Simulation summary

Si4C [I4_1/amd] was studied in Tersoff (force field) (remark: doubtful: it relaxed to a cell whose proportions differ from the given one's by over 8%), where its volume per atom equals 15 A^3/atom.
Within DFT (PBEsol), ScFeSi [I4/mmm] (remark: without LO-TO splitting) is found to have a highest optical phonon frequency at Γ of 411 cm⁻¹.